r²SCAN ΔSCF on r²SCAN+rVV10 geometries predicts that a surface Mo atom (bonded to 10 Mo, and to N and Hf of the adsorbate; 0.2 Å above the adsorbate-free surface's top heavy atom) beside the adsorbed product of the step Hf(NMe2)4 → Hf(NMe2)3* + NMe2* on bare (110)-oriented molybdenum surface (coverage 0.89 per nm²) (remark: its lab check passed, but had no case like this; the product may have lower forms) has a Mo 3d5/2 binding energy (referenced to the Fermi level, calibrated to one measured line) of 227.86 eV, a molybdenum 3d5/2 core-electron binding energy shift (ΔCEBE) from the same level in the substrate of -0.04 eV, a Mo 3d5/2 initial-state shift vs. the substrate line of 0.07 eV and a Mo 3d5/2 core-level shift from the substrate line (final-state part only) of -0.11 eV.